Relaxed structures from a DFT study of the aqueous cleavage of the Si-N bond of Si(NH2)(OH)2-NHSiH3 (a cluster model of silicon nitride) by HF with H3PO4; 3 further explicit waters, its parts already together

They can include metastable forms and fragments. Learned potentials proposed many of the starting structures.

The reactants' complex (1 F, 18 H, 2 N, 9 O, 1 P and 2 Si atoms, singlet), relaxed in B3LYP-D4 in a continuum of water:
33
pbc="F F F"
N -0.051 1.133 -0.761
Si 0.793 -0.375 -1.375
O 1.386 -1.092 -0.05
O -0.37 -1.241 -2.09
N 1.967 0.074 -2.506
Si 1.807 0.464 -4.196
F 0.973 2.386 1.488
O -3.094 0.669 3.309
P -1.785 0.627 2.409
O -1.027 1.94 2.732
O -0.896 -0.55 2.928
O -2.211 0.478 0.985
O -0.492 -2.561 1.417
O 2.491 0.298 1.84
O -2.408 -1.794 -0.447
H 0.503 1.681 -0.063
H -0.303 1.777 -1.521
H 1.867 -0.569 0.675
H 1.987 1.153 1.76
H 2.925 0.08 -2.147
H 2.745 1.561 -4.535
H 2.105 -0.695 -5.076
H 0.408 0.893 -4.43
H -1.244 -2.554 0.785
H -2.941 0.716 4.27
H -0.118 2.141 2.182
H -0.933 0.899 -0.251
H -1.185 -1.48 -1.567
H 0.255 -2.194 0.891
H -3.298 -2.043 -0.738
H 3.42 0.523 1.676
H -0.779 -1.38 2.32
H -2.5 -0.964 0.086

The products' complex (1 F, 18 H, 2 N, 9 O, 1 P and 2 Si atoms, singlet), relaxed in B3LYP-D4 in a continuum of water:
33
pbc="F F F"
N 1.125 1.09 1.767
Si 2.64 1.32 0.6
O 3.074 -0.263 0.981
O 1.55 1.576 -0.644
N -1.718 -0.326 -2.305
Si -3.386 -0.975 -1.982
F 3.99 1.505 -0.433
O 1.612 -2.492 0.71
P 0.093 -2.272 0.266
O -0.556 -3.698 0.626
O -0.019 -2.141 -1.226
O -0.512 -1.18 1.107
O 3.114 2.574 1.591
O -2.403 0.741 1.24
O -1.183 2.009 -0.876
H 0.529 0.279 1.512
H 1.42 0.947 2.737
H 3.919 -0.537 0.592
H 1.955 1.743 -1.508
H -1.531 -0.179 -3.305
H -3.588 -2.081 -2.937
H -3.377 -1.437 -0.584
H -4.33 0.136 -2.207
H -0.992 -1.01 -1.936
H -1.607 1.679 -0.048
H -0.594 -3.885 1.579
H -1.768 -0.018 1.209
H 2.132 -1.647 0.823
H 3.934 3.011 1.318
H 0.519 1.916 1.767
H -2.296 1.126 2.122
H -0.216 1.893 -0.737
H -1.531 0.594 -1.818

An intermediate (1 F, 18 H, 2 N, 9 O, 1 P and 2 Si atoms, singlet), relaxed in B3LYP-D4 in a continuum of water:
33
pbc="F F F"
N -0.169 2.375 2.483
Si -0.704 1.177 1.059
O 0.405 1.909 0.085
O -0.282 -0.09 2.005
N -1.445 0.077 -0.363
Si -2.498 0.861 -1.602
F -2.206 1.825 1.216
O 0.705 -1.473 -1.5
P 1.274 -2.281 -0.362
O 1.6 -3.779 -0.827
O 0.387 -2.416 0.851
O 2.715 -1.742 0.041
O 0.926 1.046 -2.387
O -2.356 -2.495 0.75
O 2.939 0.804 0.7
H -0.319 3.361 2.246
H -0.686 2.198 3.351
H 0.541 1.633 -0.864
H -0.09 -0.977 1.6
H -1.988 -0.69 0.083
H -2.028 2.244 -1.808
H -3.879 0.832 -1.082
H -2.386 0.073 -2.847
H -2.68 -3.062 0.035
H 1.021 0.087 -2.156
H 2.118 -3.84 -1.648
H 0.825 2.273 2.709
H -0.677 -0.447 -0.834
H 1.812 1.347 -2.637
H 2.769 -0.76 0.264
H -1.376 -2.615 0.748
H 2.11 1.294 0.507
H 3.625 1.253 0.182

An intermediate (1 F, 18 H, 2 N, 9 O, 1 P and 2 Si atoms, singlet), relaxed in B3LYP-D4 in a continuum of water:
33
pbc="F F F"
N 2.03 0.574 0.881
Si 0.908 0.701 -0.708
O -0.15 0.61 -2.104
O 0.79 2.42 -0.49
N 1.149 -1.258 -0.833
Si 0.045 -2.164 -1.931
F 2.306 0.852 -1.666
O -2.334 1.758 1.398
P -1.991 0.576 0.419
O -2.407 1.054 -1.03
O -2.729 -0.638 0.867
O -0.455 0.392 0.38
O -1.42 -2.888 1.581
O 1.111 -2.025 2.016
O -0.88 3.846 0.966
H 1.808 -0.241 1.472
H 3.027 0.522 0.65
H 0.191 1.044 -2.898
H -0.212 3.378 0.383
H 1.103 -1.67 0.118
H -1.355 -1.857 -1.601
H 0.305 -3.599 -1.659
H 0.403 -1.87 -3.331
H 1.905 1.41 1.458
H 1.432 2.919 -1.013
H 2.116 -1.425 -1.136
H -1.319 4.493 0.393
H -1.891 -3.245 2.348
H -1.92 -2.069 1.327
H 1.67 -2.787 2.224
H 0.188 -2.383 1.941
H -1.812 2.621 1.235
H -1.609 0.949 -1.658

An intermediate (1 F, 18 H, 2 N, 9 O, 1 P and 2 Si atoms, singlet), relaxed in B3LYP-D4 in a continuum of water:
33
pbc="F F F"
N -0.583 -0.201 -1.803
Si -0.129 0.658 -0.111
O 1.448 0.179 -0.2
O -0.67 2.124 -0.603
N 0.285 1.49 1.617
Si -1 2.543 2.338
F 1.272 -3.6 -0.685
O -2.775 -2.17 1.408
P -1.37 -1.9 1.003
O -0.855 -2.664 -0.213
O -0.419 -2.166 2.248
O -1.205 -0.347 0.683
O 2.122 -1.534 1.875
O 2.307 -1.508 -2.075
O -1.858 2.404 -3.015
H -1.533 0.031 -2.109
H 0.041 0.041 -2.579
H 1.772 -0.39 -0.952
H -1.088 2.241 -1.493
H 0.544 0.742 2.273
H -0.789 3.908 1.821
H -0.811 2.506 3.805
H -2.32 2.002 1.974
H 0.343 -3.184 -0.431
H -2.462 3.164 -3.03
H -0.557 -1.223 -1.684
H 0.558 -1.957 2.119
H 2.482 -1.05 2.634
H 2.036 -0.866 1.157
H 3.275 -1.548 -2.108
H 2.028 -2.341 -1.632
H -1.232 2.574 -3.737
H 1.146 2.04 1.503

An intermediate (1 F, 18 H, 2 N, 9 O, 1 P and 2 Si atoms, singlet), relaxed in B3LYP-D4 in a continuum of water:
33
pbc="F F F"
N -1.992 -1.057 0.362
Si -0.206 -0.398 0.907
O 0.378 -0.608 -0.656
O -0.988 1.059 1.195
N -0.089 -1.647 2.082
Si 1.215 -1.945 3.184
F -1.178 -1.486 -2.664
O 3.862 0.663 1.835
P 2.756 0.64 0.856
O 2.628 2.058 0.162
O 3.026 -0.416 -0.307
O 1.373 0.271 1.443
O 0.889 1.91 -1.846
O -2.702 0.351 -2.827
O -1.827 2.27 -1.213
H -2.638 -1.058 1.158
H -2.426 -0.465 -0.352
H -0.172 -1.037 -1.348
H -0.417 1.743 1.576
H -0.859 -2.31 2.162
H 2.502 -2.231 2.501
H 0.831 -3.154 3.96
H 1.444 -0.838 4.146
H 1.994 2.091 -0.615
H -1.683 1.887 -0.319
H -1.985 -2.012 -0.011
H 2.162 -0.691 -0.709
H 1.279 1.942 -2.734
H 0.698 0.962 -1.67
H -2.728 0.727 -3.722
H -1.839 -0.684 -2.765
H -0.912 2.372 -1.552
H -2.396 1.093 -2.219

An intermediate (1 F, 18 H, 2 N, 9 O, 1 P and 2 Si atoms, singlet), relaxed in B3LYP-D4 in a continuum of water:
33
pbc="F F F"
N 1.639 0.355 -2.118
Si 0.36 1.224 -0.959
O -0.912 0.629 -1.871
O 0.488 2.754 -1.637
N -0.795 1.666 0.528
Si -1.337 3.386 0.637
F 1.632 1.427 0.106
O -0.641 -2.818 1.274
P -0.503 -2.141 -0.049
O -1.738 -1.724 -0.795
O 0.399 -3.114 -0.957
O 0.388 -0.8 0.094
O 1.527 -3.331 2.799
O 2.483 -1.137 1.537
O -3.269 0.09 0.582
H 2.573 0.771 -2.051
H 1.345 0.42 -3.097
H -1.329 -0.213 -1.584
H -0.116 2.925 -2.373
H -0.321 1.407 1.401
H -2.237 3.461 1.81
H -0.156 4.243 0.843
H -2.079 3.706 -0.595
H 2.259 -1.941 2.078
H -3.921 0.475 -0.023
H 1.743 -0.643 -1.908
H -1.652 1.074 0.509
H 1.934 -4.165 2.516
H 0.529 -2.799 -1.868
H 1.227 -0.9 0.681
H 0.706 -3.24 2.249
H -2.836 -0.632 0.068
H 2.612 -0.418 2.175

An intermediate (1 F, 18 H, 2 N, 9 O, 1 P and 2 Si atoms, singlet), relaxed in B3LYP-D4 in a continuum of water:
33
pbc="F F F"
N 2.089 0.433 0.416
Si 1.594 0.664 -1.459
O 3.172 1.153 -1.705
O 0.49 1.846 -0.913
N 1.064 -0.971 -1.561
Si 0.296 -1.73 -2.914
F 1.156 0.96 -3.091
O -1.717 0.894 0.266
P -1.606 0.587 1.81
O -2.881 0.01 2.304
O -1.24 1.913 2.555
O -0.346 -0.335 2.01
O 0.614 3.304 1.428
O -0.653 -2.784 1.322
O -3.315 -2.653 1.802
H 2.481 1.294 0.81
H 1.296 0.166 1.018
H 3.374 1.4 -2.619
H 0.1 2.366 -1.634
H -0.447 -1.312 1.702
H -0.964 -1.056 -3.321
H -0.04 -3.115 -2.491
H 1.167 -1.814 -4.114
H 2.809 -0.287 0.53
H -0.884 1.242 -0.168
H 1.155 -1.567 -0.74
H -3.898 -2.737 1.032
H 0.354 4.228 1.292
H -0.501 2.487 2.137
H -0.461 -2.934 0.383
H -1.639 -2.869 1.411
H 0.633 2.899 0.528
H -3.254 -1.682 1.975
